DFT results

amorphous Si₃N₄ film surface with NH₂ and NH site densities of 4.3 and 4.3 nm⁻², respectively, reaction benzaldehyde → C7H6O* (in which the surface's Si-N bond parts), cell footprint 1.16 nm², gas pressure set to 10 Pa by transition-state theory on rev-vdW-DF2//r2SCAN+rVV10 (remark: this method missed its lab check on sticking probabilities; its edge-sharing tetrahedra may be unusually reactive; one patch of a glass that a learned potential made; the slab has a lower form) → Arrhenius activation energy of the reaction from the adsorbed state (250 °C) 1.11 eV, log10 of the rate constant of the reaction from the adsorbed state in s⁻¹ (250 °C) 0.3, log10 of the reverse rate constant in s⁻¹ (250 °C) -1.3, log10 of the forward rate per site in s⁻¹, ignoring the reverse reaction (250 °C) -6.6
amorphous SiO2 with 4.1 F per nm², reaction Mo(CO)6 → Mo(CO)5* + CO, 1.45 nm² cell, gas at 10 Pa by transition-state theory on HSE06-D3(BJ)//r2SCAN+rVV10 (remark: r2SCAN+rVV10 missed its lab check on sticking probabilities; one patch of a glass that a learned potential made; the saddle may be that of another motion; the slab has a lower form) → Arrhenius activation energy of the reaction from the adsorbed state (250 °C) 1.57 eV, log10 of the rate constant of the reaction from the adsorbed state in s⁻¹ (250 °C) -0.8, log10 of the reverse rate constant in s⁻¹ (250 °C) 10.9, log10 of the reaction probability per collision (250 °C) -11.9
bare W(110), reaction HfCp2Cl2 → Hf(C5H5)2Cl* + Cl* (HfCp2Cl2 = dichlorobis(cyclopentadienyl)hafnium) at a full inhibitor layer of aniline (bound by aniline → C6H6N* + ½ H2; 2.0 per nm²), less one molecule per cell,, 1.48 nm² cell, gas at 10 Pa by transition-state theory on r2SCAN+rVV10 (remark: not checked against measurements; with estimated vibrations) → Arrhenius activation energy of the reaction from the adsorbed state (250 °C) 0.29 eV, log10 of the prefactor of the reaction from the adsorbed state in s⁻¹ (250 °C) 13.1, log10 of the rate constant of the reaction from the adsorbed state in s⁻¹ (250 °C) 10.3, log10 of the reverse rate constant in s⁻¹ (250 °C) 7.4, log10 of the forward rate per site in s⁻¹, ignoring the reverse reaction (250 °C) 4.1
pristine Ru(0001), reaction SiMe2(NMe2)2 → C6H17N2Si* + H* (by C-H scission; SiMe2(NMe2)2 = bis(dimethylamino)dimethylsilane), cell footprint 1.01 nm², gas pressure set to 10 Pa by transition-state theory on optB88-vdW//r2SCAN+rVV10 (remark: r2SCAN+rVV10 missed its lab check on sticking probabilities) → Arrhenius activation energy of the reaction from the adsorbed state (250 °C) 0.27 eV, log10 of the rate constant of the reaction from the adsorbed state in s⁻¹ (250 °C) 9.6, log10 of the reverse rate constant in s⁻¹ (250 °C) 4.8, log10 of the reaction probability per collision (250 °C) 0.0